trigonal BaMg2P2(10-11) grown on tetragonal AgGaSe2(110) by r2SCAN+rVV10 with HSE06 band edges → valence band offset (BaMg2P2 relative to AgGaSe2) 0.441 eV, conduction band offset (BaMg2P2 relative to AgGaSe2) 0.808 eV
In(101)/baddeleyite-type HfO2(111) by r2SCAN+rVV10 with HSE06 band edges → electron Schottky barrier 1.42 eV
hexagonal HfB2(10-11) on a cubic InSb(110) substrate by r2SCAN+rVV10 → d_min (film–substrate) 2.27 Å, interfacial dipole energy 0.251 eV
monoclinic HfSe3(001) grown on rhombohedral Bi2Te3(0001) by r2SCAN+rVV10 with HSE06 band edges → valence band offset (HfSe3 relative to Bi2Te3) -0.419 eV, conduction band offset (HfSe3 relative to Bi2Te3) 0.146 eV